First-principles data

At the r²SCAN level, In4Al2P5As (P3m1) shows a hole eff. mass (directional harmonic avg.) of 0.269 m_e.
At the HISS+SOC level, Bi2Te3-type In2Te3 shows an average DOS within approximately ±0.2 eV of the Fermi level of 0.180 states/eV per atom.
According to r²SCAN+rVV10, bcc Sr has an average DOS within approximately ±0.2 eV of the Fermi level of 1.504 states/eV per atom and an average electron speed at the Fermi level of 2.850 10⁵ m/s.
At the LAK level, HfMnPtRh (F-43m) (remark: doubtful: it includes the strain energy of another functional's geometry) shows a formation energy of -0.9 eV atom⁻¹.
At the r²SCAN level, Pt4Cu3 (R3) shows a formation energy of -0.1 eV atom⁻¹.
According to GGA-PBEsol, CoPd4 (I4/m) (ferromagnetic configuration) has a lattice constant a of 6.039 Å, a unit-cell edge length c of 3.806 Å, a ρ of 11.59 g/cc and an avg. NN distance r_NN of 2.673 Å.
At the GGA-PBEsol level, GaAl3As4 (R3m) (-3% biaxial strain in the (0001) plane, other dimensions held) shows an avg. NN distance r_NN of 2.404 Å, a minimum first-shell coordination distance d_min of Ga of 2.402 Å and a maximum first-shell Ga–neighbour separation r_max of 2.418 Å.
According to SevenNet-l3i5 (machine-learned potential), Zr3PO (R-3) (R-3 atomic arrangement with 62% mixed pairs) has a configurational energy relative to the ordered R-3 structure containing 25% unlike pairs of 65.61 meV/atom.